Simulation summary

With HSE06-D3(BJ)//r2SCAN+rVV10, we obtain for the reaction O-[C3H9Si]* + HfCpCl3 → O-Hf(C5H5)Cl2* + [C3H9Si]Cl (HfCpCl3 = trichloro(cyclopentadienyl)hafnium) at a full inhibitor layer of (dimethylamino)trimethylsilane (bound by SiMe3(NMe2) + H* → SiC3H9* + C2H7N; 2.8 per nm²), less one molecule per cell, on amorphous SiO2 with 4.1 OH per 100 Å² of surface (simulation cell cross-section 1.45 nm²) (remark: not checked against measurements; one patch of a glass that a learned potential made; the slab has a lower form) a TS energy relative to separated reactants of 1.22 eV, an Ea from the adsorbed state of 2.09 eV, a reaction energy from the separated reactants to the adsorbed products of 0.09 eV and a ΔE_rxn (separated reactants → separated products) of -0.14 eV. Calculations on the reaction N-H* + Hf(NMe2)4 → N-Hf(NMe2)3* + HNMe2 (Hf(NMe2)4 = tetrakis(dimethylamido)hafnium) at a full inhibitor layer of methanesulfonic acid (bound by MeSO3H + NH2* → CH3SO3* + NH3; 3.4 per nm²), less one molecule per cell, on amorphous Si3N4, surface groups: 4.3 NH2/nm² + 4.3 NH/nm² (simulation cell cross-section 1.16 nm²) with HSE06-D3(BJ)//r2SCAN+rVV10 (remark: not checked against measurements; its edge-sharing tetrahedra may be unusually reactive; one patch of a glass that a learned potential made; the slab has a lower form) yield a TS energy relative to separated reactants of 0.30 eV, an Ea from the adsorbed state of 1.35 eV, an inhibitor-induced shift in transition-state energy (inhibited minus uninhibited surface, each at its best site) of 1.23 eV, a reaction energy from the separated reactants to the adsorbed products of -0.06 eV and a ΔE_rxn (separated reactants → separated products) of -0.38 eV. With rev-vdW-DF2//r2SCAN+rVV10, we obtain for the reaction [C2H5O]* + Hf(NEtMe)4 → NEtMe* + [C2H5O]Hf(NEtMe)3 (Hf(NEtMe)4 = tetrakis(ethylmethylamido)hafnium) at a full inhibitor layer of ethanol (bound by EtOH → C2H5O* + ½ H2; 5.7 per nm²), less one molecule per cell, on bare Ru(0001) (1.57 nm² cell) (remark: not checked against measurements; an unconfirmed saddle; the top may be a constrained point on the way into the layer) a TS energy relative to separated reactants of 1.18 eV and an Ea from the adsorbed state of 1.83 eV.